Task: estimate the r²SCAN result for interstitial F at the Frank partial of vacancy type in Si (space group Fd-3m) (Burgers vector 1/3⟨111⟩, line along ⟨110⟩, fault plane (111), core structure: 5/7 ring, with every atom fourfold, one defect per 15.4 Å of line).
Answer: distance between fluorine and its closest atom in the bulk, charge +1 1.75 angstrom and q_Löwdin(F), bulk, defect charge +1 -0.41 e